DFT results

According to HSE06 hybrid DFT, Si$_4$CSn$_3$ (Cm, No. 8) has a calculated VBM–CBM gap of 0.0 eV.
At the DFT (PBEsol) level, Sr2Ag2PSb (P-6m2) (at 0.5 GPa) shows a volume per atom of 25 Å³/atom.
At the HSE06 hybrid DFT level, LaHfSbO$_6$ (P312, No. 149) (+1% biaxial strain parallel to (11$\bar{2}$0)) shows a calculated VBM–CBM gap of 5.2 eV.
According to r2SCAN meta-GGA, Ta3Mn7FeAl (P3m1) has a magnetic moment of 0.9 μ_B/atom.
At the PET-MAD-S 1.6 (machine-learned potential) level, AuBGeS4 (I-4) shows a volume per atom of 20 Å³/atom.
At the CAM-B3LYP level, LuNi$_2$TaO$_6$ (R3, No. 146) shows a frequency of the lowest Γ-point optical mode (negative values denote imaginary frequencies) of 134.3 cm⁻¹.
At the PET-OMat-S (machine-learned potential) level, VMoF6 (R-3) (remark: without LO-TO splitting) shows a highest phonon wavenumber at q = 0 (without LO–TO splitting) of 589 cm⁻¹.
According to PET-OMat-S (machine-learned potential), NbWMoCo$_5$ (Amm2, No. 38) has a Voigt–Reuss–Hill shear modulus of 75.26 GPa, a Young's modulus E in the Hill approximation of 203.4 GPa, a Hill-averaged Poisson ratio of 0.351, a longitudinal wave speed c$_L$ in a polycrystal of 5.471 km/s, an isotropic aggregate V$_S$ of 2.619 km/s and a Debye temperature (elastic) of 376.6 K.
According to AM05, CoGe2 (P42/mnm) (+3% biaxial strain in the (001) plane) has a mean density of states in a window of roughly ±0.2 eV centred on E$_F$ of 0.646 states/eV per atom, a ΔE vs. the undeformed cell of 17.78 meV per atom and a mean in-plane stress σ$_∥$ (positive = tensile) of 5.541 GPa.
According to DFT (PBEsol), Fe$_4$CoNi$_{15}$ (P4/mmm, No. 123) (external pressure of 6 GPa) has a mean density of states in a window of roughly ±0.4 eV centred on E$_F$ of 0.977 states/eV per atom, a spin polarization around the Fermi energy of -63.36 % and a largest local magnetic moment (spin contribution) of 2.836 μB.
At the r2SCAN meta-GGA level, HfTiPd$_6$ (P4/mmm, No. 123) shows a volume per atom of 15 Å³/atom.
At the PET-MAD-S 1.6 (machine-learned potential) level, La$_2$CuAu$_3$In$_4$ (P$\bar{4}$m2, No. 115) shows a formation energy per atom of -0.6 eV/atom.
At the SevenNet-l3i5+D3(BJ) (machine-learned potential) level, Rb$_2$MgCdF$_6$ (Fm$\bar{3}$m, No. 225) shows a bulk modulus B of 65 GPa.
At the DFT (PBEsol) level, MgRhCo$_2$C (P4/mmm, No. 123) shows a mean density of states in a window of roughly ±0.2 eV centred on E$_F$ of 0.669 states/eV per atom, a spin polarization around the Fermi energy of -56.27 %, a Voigt–Reuss–Hill shear modulus of 117.2 GPa, a Young's modulus E in the Hill approximation of 298.2 GPa, a single-crystal elastic constant C11 of 407.2 GPa and a single-crystal elastic constant C12 of 124.4 GPa.
According to RPA@r²SCAN, MoCu2 (I4/mmm) has a formation energy per atom of 0.2 eV/atom.
At the LAK level, Mo$_2$RhPt (Cmmm, No. 65) shows a volume per atom of 15 Å³/atom.
At the DFT (PBEsol) level, Ta$_3$SnGe$_5$ (C2, No. 5) shows a volume per atom of 17 Å³/atom.
At the HSE06 hybrid DFT level, K$_4$WO$_5$ (I4, No. 79) (+2% biaxial strain parallel to (110)) shows a volume per atom of 18 Å³/atom.
At the AM05 level, CsTmS$_2$ (R$\bar{3}$m, No. 166) (+2% biaxial strain parallel to (0001)) shows a magnetic moment of 0.5 μ_B/atom.
According to r²SCAN0, Cs$_2$KBiBr$_6$ (Fm$\bar{3}$m, No. 225) has a calculated lowest direct bandgap of 5.240 eV.
At the r2SCAN meta-GGA level, MgCrMn$_2$B$_4$ (Pmmm, No. 47) shows a formation energy per atom of -0.2 eV/atom.
According to DFT (PBEsol), UPt$_2$In (I4/mmm, No. 139) (+1% biaxial strain parallel to (001)) has a volume per atom of 19 Å³/atom.
At the AM05 level, Zr$_6$InBi (Pm$\bar{3}$, No. 200) shows a mean density of states in a window of roughly ±0.2 eV centred on E$_F$ of 1.375 states/eV per atom.
According to HSE06 hybrid DFT, In3Ga4P6As (R3m) has a formation energy per atom of -0.4 eV/atom.